crystal; system; functional; remark; number of broken back bonds in the cell
β-Si₃N₄(0001) with 6.0 OH and 6.0 NH per nm², after adsorbing 2.7 HF per nm²; 1.50 nm² surface cell; r2SCAN+rVV10; "a rebuilt layer, which a real surface needn't reach; the starting surface has a lower form"; 10
initially clean Rh(100) after adsorption of 10.5 Cl atoms per nm²; 1.15 nm² surface cell; r2SCAN+rVV10; "its electronic state is in doubt; r2SCAN+rVV10's magnetism here may be an artefact"; 0